| Crystal | Symmetry | System | Theory | Result |
|---|---|---|---|---|
| Hg4SSe2Te | P3m1 | on the lattice of Cd4SSe2Te | PBE | average nearest-neighbor distance ⟨dNN⟩ 2.667 Å; average distance from the Hg site to its 4 nearest neighbors 2.706 Å |
| ordered Ba0.5Sr0.5TiO3 | #225 | -3% biaxial strain parallel to (111), zero out-of-plane strain | PBEsol | average nearest-neighbor distance ⟨dNN⟩ 2.086 Å; minimum first-shell coordination distance d_min of Ti 1.932 Å; longest Ti bond length in the first coordination shell 1.932 Å |
| W2Co3Ag | #166 | lattice fixed to that of Ti2Co3Ag | PBE | average nearest-neighbor distance ⟨dNN⟩ 2.558 Å; average distance from the W site to its 16 nearest neighbors 2.916 Å |
| NbSSe | - | freestanding sheet, biaxially strained in plane by +1.5% | PBEsol | average nearest-neighbor distance ⟨dNN⟩ 2.510 Å; thickness d from the bottommost to the topmost atom 3.187 Å; minimum first-shell coordination distance d_min of Nb 2.462 Å; longest Nb bond length in the first coordination shell 2.607 Å |
| La3Si2 | P4/mbm | -1.5% biaxial strain in the (110) plane, other dimensions held | PBE | average nearest-neighbor distance ⟨dNN⟩ 2.883 Å; minimum first-shell coordination distance d_min of Si 2.420 Å; longest Si bond length in the first coordination shell 2.455 Å |
| Nb3AlC2 | #194 | +2% biaxial strain parallel to (0001), zero out-of-plane strain | r²SCAN | average nearest-neighbor distance ⟨dNN⟩ 2.329 Å; minimum first-shell coordination distance d_min of C 2.200 Å; longest C bond length in the first coordination shell 2.263 Å |
| Ni2AuSn | #63 | +2.4% strain along [100], no Poisson relaxation | PBEsol | average nearest-neighbor distance ⟨dNN⟩ 2.602 Å; minimum first-shell coordination distance d_min of Sn 2.592 Å; longest Sn bond length in the first coordination shell 3.121 Å |
| TlSe-type TlInS2 | - | shear strain of +3% between the [001] and [100] directions | r²SCAN | average nearest-neighbor distance ⟨dNN⟩ 2.700 Å; minimum first-shell coordination distance d_min of S 2.495 Å; longest S bond length in the first coordination shell 2.502 Å |